Calculated properties

compound, space group, case, theory, result
pyrochlore Hg2Nb2O7, -, -0.5% biaxial strain in the (001) plane, MACE-MPA-0 (machine-learned potential), volume 13.7 Å³/atom
tetragonal iridium nickel indium carbide (Ir5NiIn2C2), P4/mbm, -, PBE, formation energy 0.45 eV/atom